First-principles data

V2CuSn [P-1] | DFT-r2SCAN | density ρ: 7.67 g/cm^3 | ΔE vs. competing phases: 61 meV atom⁻¹ | cohesion energy: 4.19 eV/atom | density of states at the Fermi level: 0.18 per eV per atom
Rh3WO8 [#3] | DFT-PBEsol | formation energy per atom: -1.25 eV/atom
InZrN [#115] | DFT-r2SCAN | atomic volume: 17.1 Å3/atom
Pb2SnGeTe4 [Imma] | DFT-HSE06 (remark: without spin-orbit coupling) | theoretical band gap: 0.36 eV
ZnRu2O4 [#92] | DFT-r2SCAN | maximum atomic magnetic moment μ_max: 0.70 μB | Js: 0.30 T | magnitude of the spin polarisation P at the Fermi energy: 100 % | energy gain of the FM state over the most stable alternative spin configuration: 11.5 meV per magnetic atom
Mg2Si [#225] | DFT-r2SCAN | G-modulus: 51 GPa | Young's modulus (Y): 119 GPa [expt.: shear modulus 47.6 GPa (Voigt average from measured stiffnesses), Young's modulus 120 GPa (antifluorite)]
NaLiTi2H2F12 [#1] | DFT-HSE06 | theoretical band gap: 6.66 eV
TaO2(NO3) [#15] | r2SCAN+rVV10 | density ρ: 5.40 g/cm^3 | ΔE vs. competing phases: 22 meV atom⁻¹ | cohesion energy: 5.56 eV/atom
Al2Ge2TeSe [#160] | r2SCAN+rVV10 | atomic volume: 26.1 Å3/atom
BiPtTiO6 [#149] | r2SCAN+rVV10 | magnetic moment per atom: 0.00 Bohr magnetons per atom
W7Si3 [I422] | DFT-r2SCAN | formation energy per atom: -0.05 eV/atom
MnSeO3 [#62] | r2SCAN+U+rVV10 | formation energy per atom: -1.44 eV/atom [expt.: MnSeO3 (amorphous): formation enthalpy -165.9 kcal/mol (298 K, solution calorimetry)]
Zn3Hf4N4 [#156], spin-unpolarized | DFT-r2SCAN | atomic volume: 13.5 Å3/atom
NaZnSb [P4/nmm] | r2SCAN+rVV10 | magnetic moment per atom: 0.00 Bohr magnetons per atom
PtSnS2 [Cmcm] | r2SCAN+rVV10 | magnetic moment per atom: 0.00 Bohr magnetons per atom
Hf4MnCo3 [Im-3m], (211) surface | r2SCAN+rVV10 | workfunction: 3.81 eV